## Cu7Al3 [C2/m]
PET-OMat-S (machine-learned potential) results
G_VRH: 36.80 GPa
Hill-averaged Young's modulus: 100.7 GPa
polycrystalline Poisson's ratio ν (Hill average): 0.369
longitudinal wave velocity of the polycrystalline aggregate: 5.048 km s⁻¹
transverse acoustic velocity vT in polycrystalline form: 2.301 km s⁻¹
Debye temperature from elastic wave velocities: 332.2 K

## Ti6V6MnCu2 [Fmmm]
PET-OMat-S (machine-learned potential) results
G_VRH: 32.00 GPa
Hill-averaged Young's modulus: 89.09 GPa
max. Γ phonon freq. (computed cell): 257.3 cm⁻¹
mixing energy relative to Ti2V2Mn and Ti2V2Cu in the I4/mmm structure: 5.129 meV per atom
polycrystalline Poisson's ratio ν (Hill average): 0.392
longitudinal wave velocity of the polycrystalline aggregate: 5.492 km s⁻¹

## Zn3Al3As2PS3 [Cm]
DFT-r2SCAN results
G_VRH: 41.72 GPa
Hill-averaged Young's modulus: 106.2 GPa
max. Γ phonon freq. (computed cell): 449.1 cm⁻¹
polycrystalline Poisson's ratio ν (Hill average): 0.272
longitudinal wave velocity of the polycrystalline aggregate: 6.016 km s⁻¹
transverse acoustic velocity vT in polycrystalline form: 3.365 km s⁻¹

## ordered Al0.5In0.5B2NSb2 [Cm]
MACE-MPA-0 (machine-learned potential) results
G_VRH: 31.80 GPa
Hill-averaged Young's modulus: 83.26 GPa
max. Γ phonon freq. (computed cell): 660.7 cm⁻¹
mixing energy relative to AlB2NSb2 and InB2NSb2 in the P3m1 structure: -5.894 meV per atom
polycrystalline Poisson's ratio ν (Hill average): 0.309
longitudinal wave velocity of the polycrystalline aggregate: 4.560 km s⁻¹